Calculated properties

## rhombohedral GaIn₆P₇ (space group No. 160), neutral missing In atom (site 2 of 6), 42-atom cell, from the pure elements
PET-OMat-S (machine-learned potential) results
formation energy: 3.9 eV